Calculated properties

| crystal | symmetry | method | result |
|---|---|---|---|
| Ti3Ir2Zn | P-3m1 | r2SCAN | zinc electric field gradient (Vzz) -1.39 ×10²¹ V/m²; η of the EFG at Zn 0.00; magnitude of the Zn quadrupole coupling constant 4.11 MHz; maximum zinc nuclear quadrupole resonance (NQR) frequency 1.23 MHz |
| Ca2Ni2Zn15 | R-3m | r2SCAN | interband part of Im ε(ω) at a photon energy of 3 eV 11; interband part of Im ε(ω) at a photon energy of 5 eV 5.5 |